We ran DFT-LDA on a Pd dopant on a Ni site (Pd_Ni) in intermetallic Pt3NiCuAl3 in R3 (1 out of 4) and found that its density of states within about 0.4 eV of the Fermi level is 0.412 states/eV per atom.
We ran WC on a neutral Cl monovacancy (V_Cl) (site 3 of 4) in Li3CuCl4 (lithium copper chloride) in R3m (32-atom host supercell) (remark: doubtful) and found that its calculated widest gap near the Fermi level is 0.551 eV.
When intermetallic Ti3MoAlCo in Amm2 is calculated with r²SCAN, the mean distance from Co to its 8 nearest neighbours is 2.691 Å.
When a Ga dopant on an Al site (Ga_Al) in ScAl2Si (scandium aluminum silicide) in P4/mmm (1 out of 16) is calculated with HSE, the substitution energy is -0.08 eV.